{"formula": "N migration toward the surface in the Al-terminated γ-TiAl(110) slab", "case": "indices of the four-atom cell, the most weakly bound atom of an adsorbed layer of 4.4 N atoms/nm² (3 per cell), with the others left on the surface, from its most stable site up to 2.15 Å deep to that on the surface", "xc": "BEEF-vdW + harmonic transition-state theory on rescaled rev-vdW-DF2 geometries and vibrations", "remark": "not checked against measurements; the shallow and deep sites lie at nearly one depth", "base-10 logarithm of the rate constant in s⁻¹ at 200 °C": -4.7, "base-10 logarithm of the rate constant in s⁻¹ at 300 °C": -1.6, "base-10 logarithm of the rate constant in s⁻¹ at 400 °C": 0.6}
{"formula": "fluorine ingress at the Si/Ti-terminated (210) face of TiSi", "case": "axes b < c < a, the most weakly bound atom of an adsorbed layer of 5.1 F atoms/nm² (5 per cell), with the others left on the surface, from its most stable site up to 2.15 Å deep to that 2.15 to 4.3 Å deep", "xc": "rev-vdW-DF2 + harmonic transition-state theory", "remark": "not checked against measurements", "base-10 logarithm of the rate constant in s⁻¹ at 200 °C": -3.2, "base-10 logarithm of the rate constant in s⁻¹ at 300 °C": -0.4, "base-10 logarithm of the rate constant in s⁻¹ at 400 °C": 1.6}
{"formula": "outward diffusion of O at the Al/Ir-terminated IrAl(110) surface", "case": "the most weakly bound atom of an adsorbed layer of 5.9 O atoms/nm² (3 per cell), with the others left on the surface, from its most stable site up to 2.15 Å deep to that on the surface", "xc": "RPBE + harmonic transition-state theory on rescaled rev-vdW-DF2 geometries and vibrations", "remark": "not checked against measurements; metastable, as a structure with another adatom moved lies lower; rough, as the saddle is mainly a motion of other atoms; the saddle leads to a state with another adatom moved", "base-10 logarithm of the rate constant in s⁻¹ at 200 °C": 12.4, "base-10 logarithm of the rate constant in s⁻¹ at 300 °C": 12.5, "base-10 logarithm of the rate constant in s⁻¹ at 400 °C": 12.6}
{"formula": "amorphous La2Si2O7", "case": "reaction La-O + H2 → La-H + H-O of one molecule with one La-O bond, at one 2.53 Å bond picked as typical, with the attacked La bonded to 8 O, and the leaving O to 4 La at angles of 93°, 103° and 111° to the bond", "xc": "transition-state theory on r2SCAN+rVV10", "remark": "not checked against measurements; a learned potential made the glass; other bonds change too; the search is unsure in glasses with a metal; no tunnelling or back reaction", "log10 of the first-order rate constant in s⁻¹ at 400 °C for a molecule adjacent to the bond": 1.0, "log10 of the first-order rate constant in s⁻¹ at 900 °C for a molecule adjacent to the bond": 6.0}